{"compound": "BN", "space_group": "F-43m, no. 216", "method": "DFT (PBEsol)", "highest Γ phonon frequency (with NAC) [cm-1]": 1278, "zone-center LO phonon frequency [cm-1]": 1278, "lab value": "zone-centre LO phonon = 1305 cm⁻¹ (cubic, zinc blende, 298 K, Raman scattering)"}